Computed values

According to MACE-MPA-0 (machine-learned potential), Ti₂CrCo (space group P4/mmm, no. 123) has an elastic constant C44 of 49.64 GPa, a Poisson's ratio (Hill average) of 0.347, a longitudinal speed of sound in a polycrystal of 6.183 km/s, a transverse speed of sound in a polycrystal of 2.994 km/s and an elastic Debye temperature of 422.0 K. At the SevenNet-0 (machine-learned potential) level, FePtNi₂ (space group I-4m2, no. 119) shows an elastic constant C44 of 61.41 GPa, a Poisson's ratio (Hill average) of 0.400, a longitudinal speed of sound in a polycrystal of 4.117 km/s, a transverse speed of sound in a polycrystal of 1.683 km/s and an elastic Debye temperature of 244.4 K.